Calculated properties

Formula	Space group	Theory	States at the Fermi level [per eV per atom]
Ba2Ga3Zn2	#12	DFT-r2SCAN	0.56
Ca3Ge4Rh4	#217	DFT-r2SCAN	0.38